formula, space group, theory, magnitude of CQ(Ti) [MHz], highest Ti NQR frequency [MHz]
tetragonal ZrTi₂Ir₃, "P4/mmm, tetragonal", r2SCAN meta-GGA, 6.47, 1.39